TiSi (#65), neutral Si_Ti, 32-atom host supercell; r²SCAN; mean outward displacement of first-shell atoms from the defect site: -0.014 angstrom; largest host-atom relaxation distance: 0.210 angstrom
ZnSiN2 (#160), neutral V_Zn, 28-atom host supercell; PBE; mean outward displacement of first-shell atoms from the defect site: -0.024 angstrom; largest host-atom relaxation distance: 0.105 angstrom
ordered Hf0.25Ti0.75O2 (#71), neutral Hf_Ti (site 2 of 2), 36-atom host supercell; PBE; mean outward displacement of first-shell atoms from the defect site: 0.086 angstrom; largest host-atom relaxation distance: 0.121 angstrom
ordered Hf0.5Zr0.5SiO4 (#82), neutral V_Si (site 2 of 2), 24-atom host supercell; PBEsol; mean outward displacement of first-shell atoms from the defect site: 0.196 angstrom; largest host-atom relaxation distance: 0.207 angstrom
HfVO4 (Pmn21), neutral V-on-Hf antisite, 24-atom cell; r²SCAN; mean outward displacement of first-shell atoms from the defect site: -0.085 angstrom; largest host-atom relaxation distance: 0.232 angstrom
TaSiC2 (P3m1), neutral C-on-Si antisite (site 1 of 2), under +1.5% of biaxial strain in the (0001) plane (on the ordered crystal's own axes), 32-atom cell; PBE; mean outward displacement of first-shell atoms from the defect site: -0.209 angstrom; largest host-atom relaxation distance: 0.224 angstrom
ordered In2.5Al0.5NSb2 (#6), neutral V_N (site 1 of 2), 24-atom host supercell; r²SCAN; mean outward displacement of first-shell atoms from the defect site: -0.089 angstrom; largest host-atom relaxation distance: 0.354 angstrom
NbRuCuAl (#47), neutral Cu_Nb, 32-atom host supercell; r²SCAN; mean outward displacement of first-shell atoms from the defect site: -0.031 angstrom; largest host-atom relaxation distance: 0.091 angstrom
TaNbC2 (R-3m), neutral Ta-on-Nb antisite, 28-atom cell; PBEsol; mean outward displacement of first-shell atoms from the defect site: -0.016 angstrom; largest host-atom relaxation distance: 0.017 angstrom
TaWS4 (#187), neutral V_S (next to 3 W), 24-atom host supercell; PBE+D3(BJ); mean outward displacement of first-shell atoms from the defect site: -0.036 angstrom; largest host-atom relaxation distance: 0.040 angstrom
Be (#194), neutral V_Be, 72-atom host supercell; PBEsol; mean outward displacement of first-shell atoms from the defect site: -0.016 angstrom; largest host-atom relaxation distance: 0.037 angstrom
GeBi2Te4 (#160), neutral V_Te (next to 3 Bi and 3 Ge), 28-atom host supercell; r2SCAN+rVV10; mean outward displacement of first-shell atoms from the defect site: -0.089 angstrom; largest host-atom relaxation distance: 0.187 angstrom